## the reaction Ir(C2H4)2(Cp)* → Ir(cyclo[CCHCHCHCH])(C2H4)2* + H* on Ir(111) precovered with 5.6 CO per nm², 1.61 nm² cell
harmonic transition-state theory on optB88-vdW//rev-vdW-DF2 results
remark: the same calculation in rev-vdW-DF2 missed its lab check on clean surfaces' barriers; any barrier to entering the layer is left out; may be too fast, as any rise to the separated fragments isn't counted
base-10 logarithm of the reaction probability per incident gas molecule at 300 °C, if not blocked by the layer: 0.0

## NH$_{3}$* → NH$_{2}$* + H* over Mo(110) carrying 1.1 PhMe/nm², 1.75 nm² cell
harmonic transition-state theory on rev-vdW-DF2 results
remark: this method missed its lab check on clean surfaces' barriers; any barrier to entering the layer is left out
base-10 logarithm of the reaction probability per incident gas molecule at 300 °C, if not blocked by the layer: -0.3

## surface reaction MoF$_{6}$(a) → MoF$_{5}$(a) + F(a) on the Si termination of tetragonal MoSi$_{2}$(112) in the presence of 14.5 preadsorbed F atoms per nm², 1.24 nm² cell
harmonic transition-state theory on RPBE//rev-vdW-DF2 results
remark: the layer has a lower arrangement that the search missed; the surface itself rearranges; counts from the reactant's rearranged layer; the top may be too high, as its layer is in a higher form than the reactant's; may include a further rebuilding of the surface; any barrier to entering the layer is left out; no saddle was found on the path
base-10 logarithm of the reaction probability per incident gas molecule at 300 °C, if not blocked by the layer: -8.9

## Ru(acac)2(CO)$_{2}$(ads) → Ru(acac)2(CO)(ads) + CO(ads) on Si-precovered Ru(0001) (12.6 Si/nm²), 1.59 nm² cell, acac: acetylacetonate
harmonic transition-state theory on RPBE//rev-vdW-DF2 results
remark: the layer has a lower arrangement that the search missed; the search may have missed a lower arrangement of the layer; DFT didn't follow the whole path; may be too fast, as any rise to the separated fragments isn't counted
log₁₀ of the surface reaction probability per collision from the gas phase at 300 °C: -27.1

## elementary step CH$_{3}$CH$_{2}$I(ad) → C$_{2}$H$_{5}$(ad) + I(ad) on acac-modified Rh(111) (ligand density 1.9 nm⁻²), 1.57 nm² cell, acac: acetylacetonate
harmonic transition-state theory on r2SCAN+rVV10//rev-vdW-DF2 results
remark: the same calculation in rev-vdW-DF2 missed its lab check on clean surfaces' barriers; any barrier to entering the layer is left out; the slab's lower magnetic state isn't used
base-10 logarithm of the reaction probability per incident gas molecule at 300 °C, if not blocked by the layer: 0.0

## Ni(CO)$_{4}$* → Ni(CO)$_{3}$* + CO* on Cl-precovered (5.2 nm⁻²) Ni/Si-terminated NiSi(111), 1.16 nm² cell
harmonic transition-state theory on rev-vdW-DF2 results
remark: this method missed its lab check on clean surfaces' barriers; the barrier may be far too high, as the path may not begin at the reactant's lowest pose; the layer rearranges into a higher form than its reference, and a lower one may exist; the search may have missed a lower arrangement of the layer; the barrier may be far too high, as the top wasn't joined to the reactant; no saddle, as the path falls straight to the products; may be too fast, as any rise to the separated fragments isn't counted
base-10 logarithm of the reaction probability per incident gas molecule at 300 °C, if not blocked by the layer: -10.0

## the reaction H2O* → OH* + H* on Si-terminated IrSi(011) (axes b < a < c) precovered with 15.3 Si per nm², 1.57 nm² cell
harmonic transition-state theory on RPBE//rev-vdW-DF2 results
remark: the layer is metastable
log₁₀ of the surface reaction probability per collision from the gas phase at 300 °C: -3.4

## reaction Si$_{3}$H$_{8}$* → SiH$_{3}$SiH$_{2}$SiH$_{2}$* + H* on Si-terminated NbSi$_{2}$(10-12) precovered with 7.8 CH$_{3}$ per nm², 1.53 nm² cell
harmonic transition-state theory on optB88-vdW//rev-vdW-DF2 results
remark: the same calculation in rev-vdW-DF2 missed its lab check on clean surfaces' barriers; the surface itself rearranges; may include a further rebuilding of the surface; getting through the layer probably has a higher barrier
base-10 logarithm of the reaction probability per incident gas molecule at 300 °C, if not blocked by the layer: -2.8

## the reaction Al(CH3)2Cl* → Al(CH3)Cl* + CH3* on Al/Ni-terminated NiAl(110) precovered with 8.5 CO per nm², 0.94 nm² cell
harmonic transition-state theory on rev-vdW-DF2 results
remark: this method missed its lab check on clean surfaces' barriers; the barrier may be too high, as the path starts above the reactants' lowest state; any barrier to entering the layer is left out; may be too fast, as any rise to the separated fragments isn't counted
base-10 logarithm of the reaction probability per incident gas molecule at 300 °C, if not blocked by the layer: -8.4

## elementary step SiH$_{3}$Cl* → SiH$_{2}$Cl* + H* on the Si termination of TaSi$_{2}$(10-12) at 9.2 nm⁻² Cl precoverage, 1.53 nm² cell
harmonic transition-state theory on r2SCAN+rVV10//rev-vdW-DF2 results
remark: the same calculation in rev-vdW-DF2 missed its lab check on clean surfaces' barriers; the layer has a lower arrangement that the search missed; the barrier may be too high, as the path starts above the reactants' lowest state; the surface itself rearranges; counts from the reactant's rearranged layer; the top may be too high, as its layer is in a higher form than the reactant's; may include a further rebuilding of the surface; the layer is metastable
base-10 logarithm of the reaction probability per incident gas molecule at 300 °C, if not blocked by the layer: -15.9

## oxygen transfer to the surface (WO$_{2}$* → WO* + O*) on tetragonal WSi$_{2}$(112) with Si termination and an initial Si adatom density of 16.9 nm⁻², 1.24 nm² cell
harmonic transition-state theory on RPBE//rev-vdW-DF2 results
remark: the layer has a lower arrangement that the search missed; the surface itself rearranges
log₁₀ of the surface reaction probability per collision from the gas phase at 300 °C: 0.0

## splitting of Al(C$_{2}$H$_{5}$)$_{3}$* into Al(C$_{2}$H$_{5}$)$_{2}$* and C$_{2}$H$_{5}$* on the aluminum-terminated (110) face of Al$_{3}$Ti already carrying 17.9 adsorbed titanium atoms per square nanometer, 1.4 nm² cell
harmonic transition-state theory on RPBE//rev-vdW-DF2 results
remark: the program warned about an electronic state; no saddle, and the path may rise further; may be too fast, as any rise to the separated fragments isn't counted
log₁₀ of the surface reaction probability per collision from the gas phase at 300 °C: 0.0

## reaction RuCl2(CO)3* → RuCl2(CO)2* + CO* on Ru/Si-terminated CsCl-type RuSi(110) precovered with 5.1 Cl per nm², 0.97 nm² cell
harmonic transition-state theory on RPBE//rev-vdW-DF2 results
remark: the saddle has no imaginary mode on a rigid slab; the layer rearranges into a higher form than its reference, and a lower one may exist; may be too fast, as any rise to the separated fragments isn't counted
base-10 logarithm of the reaction probability per incident gas molecule at 300 °C, if not blocked by the layer: -18.4

## decomposition of HF* to F* and H* on the (110) surface of Al$_{3}$Ta, Al-terminated and precovered with 17.2 F per nm², 1.4 nm² cell
harmonic transition-state theory on RPBE//rev-vdW-DF2 results
remark: the layer has a lower arrangement that the search missed; the surface itself rearranges; counts from the reactant's rearranged layer; the top may be too high, as its layer is in a higher form than the reactant's; may include a further rebuilding of the surface; the layer is metastable
base-10 logarithm of the reaction probability per incident gas molecule at 300 °C, if not blocked by the layer: -14.9

## splitting of Co(CH$_{2}$CHCH$_{2}$)(CO)$_{3}$* into Co(CO)$_{3}$* and CH$_{2}$CHCH$_{2}$* on the silicon-terminated (111) face of CoSi$_{2}$ already carrying 8.1 adsorbed chlorine atoms per square nanometer, 1.49 nm² cell
harmonic transition-state theory on RPBE//rev-vdW-DF2 results
remark: the surface itself rearranges; a lower path may have been missed; may be too fast, as any rise to the separated fragments isn't counted
base-10 logarithm of the reaction probability per incident gas molecule at 300 °C, if not blocked by the layer: -33.5